Crystal & System & Method & Remark & ¹¹⁵In NMR quadrupolar coupling parameter C_Q [MHz] \\
\hline
low-density non-crystalline InGaZnO$_{4}$ (mass density 5.24 g/cm³) & In atom (bonded to 6 O; to 5 O without the defect; 3.69 Å from the defect) at interstitial H (charge -1; as a hydroxyl; nearest metals Ga at 2.5 Å, In at 2.6 Å, In at 2.8 Å, In at 2.8 Å and In at 3.1 Å) & LAK on r2SCAN geometries & such values missed their lab check, which had only other elements; a learned potential made the glass; metals trap two of the electrons, and in HSE06 such forms are almost never as stable as charge +1 & -196 \\